Computed values

Task: estimate the PBE result for HfMo [P4/nmm, #129].
Answer: E_f 0.0 eV per atom

Q: What does r2SCAN+rVV10 give for LuBiSe3 [R3m, #160]?
A: The E_f is -1.2 eV per atom.

Q: What does r2SCAN give for CsPF6 [R-3]?
A: The E_f is -3.0 eV per atom.
Experimentally, CsPF6 (Fm-3m) has a formation enthalpy of -2379 kJ/mol (298 K).

Q: What does r2SCAN give for CsCd3ScTe5 [R3m, #160]?
A: The E_f is -0.9 eV per atom.

Task: estimate the r2SCAN result for YPb [I4_1/amd, #141].
Answer: E_f -0.7 eV per atom

Q: What does HSE06+D3 give for KLiPbO2 [Cm, #8]?
A: The E_f is -1.4 eV per atom.

Task: estimate the PBE result for MgHf2Pd2 [P4/mbm].
Answer: E_f -0.6 eV per atom

Task: estimate the HSE06+D3 result for LaHfO2N [P212121].
Answer: E_f -3.0 eV per atom

Task: estimate the r2SCAN result for Nb2CAs MAX phase [P6_3/mmc, #194].
Answer: E_f -0.8 eV per atom

Task: estimate the PBE result for Ni2Be5N2 [Immm, #71].
Answer: E_f -0.5 eV per atom

Q: What does r2SCAN give for RbCaBi [Pnma, #62]?
A: The E_f is -0.9 eV per atom.

Task: estimate the r2SCAN+rVV10 result for Na3Sr3AlP4 [P63mc].
Answer: E_f -1.0 eV per atom

Q: What does r2SCAN give for Cr2V3Se6 [P312, #149]?
A: The E_f is -0.9 eV per atom.

Q: What does PBEsol give for CsNdRu4As4 [P4/mmm]?
A: The E_f is -0.6 eV per atom.

Q: What does r2SCAN+U give for NiInF4 [Amm2]?
A: The E_f is -2.3 eV per atom.

Task: estimate the r2SCAN result for Ca2CoNbO6 [P21/c].
Answer: E_f -2.8 eV per atom